## Zn$_{32}$O$_{16}$TeS$_{15}$ (No. 82)
r²SCANh results
volume: 15.4 Å^3/atom

## AgIn2SbTe2 (I-4m2), neutral Te vacancy, Te-rich
r²SCAN+rVV10 results
formation energy: 2.22 eV